Computed values

crystal & symmetry & case & functional & remark & result \\
\hline
Zr$_2$PtPdGa$_2$ (11$\bar{2}$0) & No. 187 & thickness t = 8.9 Å & r²SCAN & - & workfunction 4.56 eV \\
AgGaTe$_2$ (010) & No. 14 & thickness t = 4.1 Å & HISS & - & valence band maximum below the vacuum level 6.19 eV \\
Ca$_2$Pt$_7$CuP$_3$ & No. 119 & - & r²SCAN & - & lattice parameter along the a axis 4.036 angstrom; c lattice constant 26.45 angstrom \\
SrCaZnN$_2$ & No. 107 & - & PBEsol & - & polycrystalline shear modulus in the Voigt-Reuss-Hill approximation 40.67 GPa; E$_{VRH}$ 104.0 GPa; elastic constant C$_{11}$ 136.4 GPa; elastic constant C$_{12}$ 33.96 GPa; elastic constant C$_{13}$ 43.52 GPa; elastic constant C$_{33}$ 202.7 GPa \\
TaAu & No. 123 & - & r²SCAN & - & mean atomic volume 17.3 Å3/atom \\
cubic BaFeO$_3$ & No. 221 & chlorine on the oxygen site, site fraction 1/24 & WC & doubtful: the result may owe much to the strain of another method's geometry & cell spin magnetic moment 32.05 μ_B; maximum local spin moment 3.384 μ_B \\
SnGe8C & R3m & (11-20) surface, 7.9 Å film & PBEsol & - & DOS near E$_F$ (about ±0.2 eV) 0.282 states/eV per atom \\
HgZn$_2$S$_3$ (100) & No. 44 & thickness t = 5.8 Å & LDA & - & valence band maximum below the vacuum level 6.13 eV \\